DFT results

compound	space group	case	functional	remark	surface energy γ [J/m^2]
TaW2Pd	P4_2/mmc	(102) surface plane	DFT-r2SCAN	-	2.75
SrInNb2O6	Fm-3m	(100) surface plane	DFT-r2SCAN	-	0.88
ScHfZrAl	Pmmm	(100) surface plane	DFT-r2SCAN	-	1.69
BiZnAsO6	P-31c	(0001) surface plane	DFT-r2SCAN	-	0.84
Pd7In	Fm-3m	(111) surface plane	DFT (LDA)	-	1.70
KTa2S4	Pmmn	(010) surface plane	DFT-r2SCAN	-	0.37
ThTeS	Pnma	(100) surface plane	DFT-r2SCAN	-	0.67
ZrRuB	Pmma	(201) surface plane	DFT-r2SCAN	-	2.81
Sc2Ti3C2N3	I4/mmm	(001) surface plane	DFT-r2SCAN	-	1.23
SrGe2B2O8	Pnma	(010) surface plane	DFT-r2SCAN	-	0.79
TaMoTe2S2	P-3m1	(0001) surface plane	r²SCAN+rVV10	-	0.19
NpHfC2	R-3m	(10-14) surface	DFT-r2SCAN	-	1.51
Ni4SnGe	Pmn21	(120) surface, no spin	DFT-r2SCAN	-	1.29
Ba6ScAl4IrO15	Pc	(100) surface plane	DFT-r2SCAN	perhaps lowered by a distortion	1.07
scheelite-type LuVO4	-	(211) surface plane	DFT-r2SCAN	-	1.06
Zr3Ni6Al2	R-3m	(10-17) surface, no spin	DFT-r2SCAN	-	2.02
Ti5Ga2	P2_1/m	(30-1) surface plane	DFT-PBEsol	-	2.07
Sc3Ti2B4N3	P6_3mc	(10-16) surface plane	DFT-r2SCAN	-	2.66
TlIn2F7	Immm	(101) surface plane, another termination	r²SCAN+rVV10	may be polar	1.05
ZrGaAl2	P4/mmm	(212) surface	DFT-r2SCAN	-	1.21
CaCu4O5	Pmmn	(001) surface plane	r²SCAN+U+rVV10	-	1.12
CaSnO3	Pnma	(010) surface plane	DFT-r2SCAN	-	1.39
InGe6Se8	R-3	(01-15) surface	r²SCAN+rVV10	-	0.21
Ba2RuN4	Pnma	(102) surface plane	r²SCAN+rVV10	-	0.80